DFT results

Within HISS, K4Na2PSb [P-6m2, hexagonal] (remark: without LO-TO splitting) is found to have a highest-frequency Γ mode without LO–TO splitting of 178 1/cm.
BaCu2GeS3Se [P1, triclinic] (under biaxial strain of +2% in the (100) plane) was studied in GGA-PBEsol, where its strain energy equals 4.540 meV atom⁻¹ and its mean in-plane stress σ_∥ (positive = tensile) equals 1.596 GPa.